Simulation summary

When monoclinic Sr$_2$RhF$_7$ (space group P2$_1$/c) is calculated with hybrid DFT (HSE06), the theoretical band gap is 4.53 eV.

When CsAcTiO4 (space group P21/m) is calculated with DFT (r2SCAN), the mean electron effective mass is 0.60 electron masses.

When triclinic C$_{28}$H$_{20}$Cl$_6$FeN$_4$ (space group P$\bar{1}$) is calculated with r2SCAN+rVV10, the theoretical least direct gap is 1.96 eV.

When triclinic C$_{26}$H$_{18}$F$_8$N$_4$O$_8$ (space group P$\bar{1}$) is calculated with r2SCAN with spin–orbit coupling, the valence spin splitting is 0.00 meV, the valence spin splitting coefficient α is 0.00 eV Å, the conduction spin splitting is 0.00 meV and the conduction spin splitting coefficient α is 0.00 eV Å.